YCu₂/AlN(101̄0) Schottky junction by r2SCAN with HSE06 band edges (remark: this method failed its lab check) → n-type Schottky barrier 2.87 eV, p-type Schottky barrier 2.73 eV
IrGa/ZnS(001) Schottky junction by r²SCAN → interfacial energy 0.82 J m⁻²
WSi₂(110)/Si(001) interface with Sn substituted for Si, 1.12 × 10¹⁴ atoms per square centimeter by HSE (remark: an idealized interface; the same calculation in r2SCAN failed its lab check) → solute segregation energy ΔE_seg referenced to a bulk-like site in Si -0.49 eV, E_seg (relative to bulk WSi₂) -2.20 eV, energy to move the dopant from the silicon interior to the WSi₂ interior 1.71 eV, ΔΦBn (doped − undoped) -0.04 eV
Pt₂Sn₃/Si(110) Schottky junction by r²SCAN → interfacial energy 0.36 J m⁻²
Zn(0001) on LaScO3(001) (orthorhombic perovskite structure) by r2SCAN+rVV10 with HSE06 band edges → n-type Schottky barrier 2.21 eV
PtP₂(100) (Pa3̄)/SrZrO₃(010) (Pnma) heterostructure by r2SCAN+rVV10 with HSE06 band edges → VBO (PtP₂ relative to SrZrO₃) 2.78 eV, CBO (PtP₂ relative to SrZrO₃) -0.76 eV
R-3c AlF3(11-20) on Fm-3m Au(110) by r2SCAN+rVV10 (remark: this method missed its lab check) → film material's bulk k-value (static, out-of-plane) 4.74, bulk high-frequency dielectric constant of the film material along the film normal 1.98
Ta₀.₆Mg₀.₄O₁.₉/Si by r2SCAN with hybrid band edges (remark: a learned potential made the glass; this method failed its lab check) → electron barrier height 1.12 eV, hole barrier height 4.038 eV
AlAs(100) (F4̄3m)/NiO(100) (Fm3̄m) heterostructure by r2SCAN+rVV10 with HSE06 band edges → VBO (AlAs relative to NiO) 1.53 eV, CBO (AlAs relative to NiO) -1.12 eV
crystalline TaZrN₂/ZrO₂, with 4.5 O/nm² at the interface by r²SCAN (remark: a learned potential made the glass; this method failed its lab check) → effective work function 4.086 eV
Ba₂Nb₅O₉(001) (P4/mmm)/PtO₂(110) (Pnnm) interface by r2SCAN+rVV10 → shortest film–substrate distance 1.93 Å, interfacial dipole -4.77 eV
SiO₂/Si(001):Ga_Si, interface site, graded model, 0.42 × 10¹⁴ atoms per square centimeter by r²SCAN (remark: includes band bending; an idealized interface; this method failed its lab check) → electron potential energy step due to the dopant, SiO₂ side minus Si side 0.27 eV